Calculated properties

Hg3In2S6 (mercury indium sulfide) [#146]
functional: r²SCAN+rVV10
magnetization M: 0.00 μB per atom